Calculated properties

The (31-1) face of monoclinic Y3Te2S2 (C2/m) was studied in r²SCAN+rVV10, where its work function equals 3.6 eV. Within r²SCAN, the (101) face of tetragonal ScIn (P4/mmm) is found to have a work function of 4.0 eV. The (133) face of orthorhombic Nb8Fe (Fmmm) (spin polarization neglected) was studied in r²SCAN, where its work function equals 4.5 eV. The (101) face of orthorhombic SrMg4Pd (Pmma) was studied in r²SCAN, where its work function equals 3.0 eV.